DFT results

Compound, System, Method, Remark, Result
"InGaZnO4 (amorphous, quench rate = 270 K/ps)", "O atom (bonded to 1 In, 2 Ga and 1 Zn; 3.98 Å from the defect) at interstitial H (charge -1; as a hydroxyl; nearest metals Ga at 2.3 Å, Ga at 2.8 Å, In at 3.3 Å, In at 3.3 Å and In at 3.6 Å)", r²SCAN, "not checked against measurements; a learned potential made the glass; metals trap two of the electrons, and in HSE06 such forms are almost never as stable as charge +1; without the cell's charged background, about 0.2 eV higher per unit of positive charge; with the core hole its sign may differ", initial-state O 1s binding-energy shift (relative to its element's mean in the defect-free film) 0.68 eV; initial-state O 1s binding-energy shift (relative to the same atom without the defect) 0.10 eV
one-OH-one-H-per-dimer Si(100)-(2×1) with all OH on the same side of the row, "etch step (*Si)2(*SiH)Si(OH) + H2O(g) + H2O(g) → (*Si)(*SiH)Si(OH)2 + *SiH + H2O(g) (H2O breaking the Si-Si back bond, with a second H2O as the proton's relay), lateral cell area of 1.18 nm²", r2SCAN+rVV10, -, lower bound on the transition state's imaginary frequency 870 cm-1